First-principles data

Task: estimate the r2SCAN result for Ni9Ti2As (P4/mmm).
Answer: free-carrier plasma frequency 1.95 eV, v_F,rms 2.16 ×10⁵ m/s, ρλ 29.4 ×10⁻¹⁶ Ω m², plasma frequency along the direction where it is lowest 1.24 eV, largest intraband plasma frequency 2.22 eV and resistivity–mean free path product along the best axis 22.9 ×10⁻¹⁶ Ω m²

Task: estimate the r2SCAN+U result for TaFeBiO6 (P42nm).
Answer: free-carrier plasma frequency 0.56 eV, v_F,rms 2.00 ×10⁵ m/s, ρλ 343 ×10⁻¹⁶ Ω m², plasma frequency along the direction where it is lowest 0.27 eV, largest intraband plasma frequency 0.66 eV and resistivity–mean free path product along the best axis 255 ×10⁻¹⁶ Ω m²

Task: estimate the r2SCAN result for Zr3Mn2Ga (P4/mmm).
Answer: free-carrier plasma frequency 2.48 eV, v_F,rms 2.69 ×10⁵ m/s, ρλ 24.3 ×10⁻¹⁶ Ω m², plasma frequency along the direction where it is lowest 1.82 eV, largest intraband plasma frequency 2.74 eV and resistivity–mean free path product along the best axis 20.1 ×10⁻¹⁶ Ω m²

Q: What does r2SCAN+rVV10 give for Ba6Ge2ON (Fm-3m)?
A: The free-carrier plasma frequency is 2.28 eV, the v_F,rms is 2.92 ×10⁵ m/s and the ρλ is 30.0 ×10⁻¹⁶ Ω m².

Task: estimate the r2SCAN result for Al12Ni6Sr (R-3m).
Answer: free-carrier plasma frequency 2.55 eV, v_F,rms 3.53 ×10⁵ m/s, ρλ 30.0 ×10⁻¹⁶ Ω m², plasma frequency along the direction where it is lowest 2.25 eV, largest intraband plasma frequency 3.05 eV and resistivity–mean free path product along the best axis 22.9 ×10⁻¹⁶ Ω m²

Task: estimate the r2SCAN result for Ni5GeP2 (Immm).
Answer: free-carrier plasma frequency 4.59 eV, v_F,rms 3.94 ×10⁵ m/s, ρλ 10.3 ×10⁻¹⁶ Ω m², plasma frequency along the direction where it is lowest 4.16 eV, largest intraband plasma frequency 5.25 eV and resistivity–mean free path product along the best axis 8.59 ×10⁻¹⁶ Ω m²

Task: estimate the r2SCAN result for AuPd6Mo (P4/mmm).
Answer: free-carrier plasma frequency 3.37 eV, v_F,rms 3.90 ×10⁵ m/s, ρλ 19.1 ×10⁻¹⁶ Ω m², plasma frequency along the direction where it is lowest 1.97 eV, largest intraband plasma frequency 3.89 eV and resistivity–mean free path product along the best axis 14.2 ×10⁻¹⁶ Ω m²

Q: What does r2SCAN give for Mg15Sc (P-6m2)?
A: The free-carrier plasma frequency is 4.22 eV, the v_F,rms is 6.09 ×10⁵ m/s, the ρλ is 18.3 ×10⁻¹⁶ Ω m², the plasma frequency along the direction where it is lowest is 3.07 eV, the largest intraband plasma frequency is 4.70 eV and the resistivity–mean free path product along the best axis is 15.3 ×10⁻¹⁶ Ω m².

Q: What does r2SCAN give for Pd3Ag2Au6 (C2/m)?
A: The free-carrier plasma frequency is 5.74 eV, the v_F,rms is 9.43 ×10⁵ m/s, the ρλ is 14.6 ×10⁻¹⁶ Ω m², the plasma frequency along the direction where it is lowest is 5.04 eV, the largest intraband plasma frequency is 6.76 eV and the resistivity–mean free path product along the best axis is 11.0 ×10⁻¹⁶ Ω m².

Task: estimate the r2SCAN result for ZnCu4Rh (C2/m).
Answer: free-carrier plasma frequency 5.34 eV, v_F,rms 6.03 ×10⁵ m/s, ρλ 11.1 ×10⁻¹⁶ Ω m², plasma frequency along the direction where it is lowest 4.85 eV, largest intraband plasma frequency 6.11 eV and resistivity–mean free path product along the best axis 8.74 ×10⁻¹⁶ Ω m²

Task: estimate the r2SCAN result for AgPd2Y (Fm-3m).
Answer: free-carrier plasma frequency 6.11 eV, v_F,rms 7.35 ×10⁵ m/s and ρλ 10.0 ×10⁻¹⁶ Ω m²

Q: What does r2SCAN give for Sc6Ge2Se3S (C2/m)?
A: The free-carrier plasma frequency is 3.66 eV, the v_F,rms is 5.74 ×10⁵ m/s, the ρλ is 22.1 ×10⁻¹⁶ Ω m², the plasma frequency along the direction where it is lowest is 3.22 eV, the largest intraband plasma frequency is 3.91 eV and the resistivity–mean free path product along the best axis is 19.4 ×10⁻¹⁶ Ω m².